Simulation summary

With DFT-r2SCAN, we obtain for CuF<sub>4</sub>Li<sub>2</sub> (P4<sub>1</sub>22, #91) an electron density of states mass of 35 m_e, an effective density of conduction states at 300 K of 5.2e+21 per cm³, a distance to the next conduction band of its spin of 0.00 eV, a hole density of states mass of 34 m_e, an effective density of valence states at 300 K of 5.1e+21 per cm³ and a distance to the next valence band of its spin of 0.00 eV.

With DFT-r2SCAN, we obtain for Ba<sub>3</sub>CrN<sub>4</sub> (Pnma, #62) an electron density of states mass of 1.6 m_e, an effective density of conduction states at 300 K of 5.1e+19 per cm³, a distance to the next conduction band of 0.00 eV, a hole mass of 2.0 m_e, a hole density of states mass of 2.3 m_e and an effective density of valence states at 300 K of 8.9e+19 per cm³.

With r2SCAN+U+rVV10, we obtain for Cs2SrFeBr6 (C2/m) an electron density of states mass of 14 m_e, an effective density of conduction states at 300 K of 1.4e+21 per cm³, a distance to the next conduction band of its spin of 0.09 eV, a hole mass of 23 m_e, a hole density of states mass of 13 m_e and an effective density of valence states at 300 K of 1.1e+21 per cm³.

Calculations on zinc-blende MnS with DFT-r2SCAN yield an electron density of states mass of 1.1 m_e, an effective density of conduction states at 300 K of 3.1e+19 per cm³, a distance to the next conduction band of its spin of 0.60 eV, a hole mass of 3.9 m_e, a hole density of states mass of 8.9 m_e and an effective density of valence states at 300 K of 6.7e+20 per cm³.